Simulation summary

At the HSE06 level, Pb2MgF6 [I4/mmm, #139] shows a calculated minimum direct energy gap of 6.23 eV and a volumetric mass density of 7.42 g/cm³.

According to r2SCAN, NaNi(SO4)F [C2/c, #15] has a highest magnetic moment on any atom of 1.67 Bohr magnetons, a magnetization of 0.00 T and an E(lowest non-FM order) − E(FM) of -14 meV per magnetic atom.

According to PBE, RbGaS2 [C2/c, #15] has a ΔHf of -1.04 eV/atom.

At the r2SCAN level, Co3Ga [P63/mmc] shows an atomic volume of 11.4 A^3/atom.

At the HSEsol level, AgScTe2 [R-3m, #166] shows an atomic volume of 25.9 A^3/atom.

According to r2SCAN, CsCuF4 [I4/mcm, #140] has a volumetric mass density of 3.83 g/cm³ and an E_coh per atom of 3.49 eV/atom.

According to PBEsol+DMFT at 600 K with a fixed double counting, paramagnetic, Zr2CrFeGe2 [P21/m, #11] (double counting: fixed, kelvin: 600) has a DMFT bandgap Eg in the PM phase of 0.0 eV, a DMFT persistent local moment of 2.7 Bohr magnetons and an instantaneous local moment (DFT+DMFT) of 3.22 Bohr magnetons.

At the r2SCAN+rVV10 level, Ta2NbB3S2 [P3m1] shows an atomic volume of 13.6 A^3/atom.